At the r²SCAN level, near-interfacial V_O defect with one H atom added, a-La2O3 on a-SiO2 (3.1 Å into the amorphous La2O3 from interface 1) (remark: one site in one model; the passivant doesn't stay bonded at the defect; includes a wider rearrangement of the stack; the same calculation in HSE06 missed its lab check) shows a transition level above valence band of amorphous La2O3 (+3/+1) of 2.30 eV.